Calculated properties

## GaP–26% GaAs solid solution with 10^17.18 cm⁻³ Be doping, grown at 900 °C (anion share 0.15)
r2SCAN results
remark: in holes, at the solubility limit
log10 of the doping limit in cm⁻³: 19.86